DFT results

Formula & Symmetry & Case & Theory & Result \\
\hline
orthorhombic Ag2 Fr2 Se4 Zr1 & #21 & - & r2SCAN+rVV10 & mean electron effective mass 0.35 m_e \\
Pd12P5 & I4/m & - & r2SCAN & volume 14.6 Å³/atom \\
tetragonal Cu1 I2 Li1 & #122 & - & r2SCAN+rVV10 & nearest neighbours (Cu–I) 2.60 Å; nearest neighbours (Li–I) 2.73 Å \\
monoclinic Na3 Pa1 S6 Sn2 & #12 & 119Sn nuclear gamma resonance (NGR) spectrum & r2SCAN & isomer shift against CaSnO3 or SnO2 (Sn) 3.98 mm/s; quadrupole splitting (Sn) -0.03 mm/s; field gradient Vzz (Sn) 0.29 ×10²¹ V/m²; field gradient's asymmetry (Sn) 0.81 \\
rhombohedral Cr8 Cu3 Se16 Zn1 & #160 & - & r2SCAN & volume 20.2 Å³/atom \\
cubic Al4 Pt13 Y6 & #229 & - & r2SCAN & colour CIELAB (L*) 74; colour CIELAB (a*) 0.00; colour CIELAB (b*) 6; colour CIELAB (C*) 6 \\
cubic Pu1 Sn3 & #221 & - & r2SCAN & interband ε2 (3 eV) 15; interband ε2 (5 eV) 7.7 \\
tetragonal Ce1 Cl2 O2 Sm1 & #99 & - & r2SCAN+U & volume 18.5 Å³/atom \\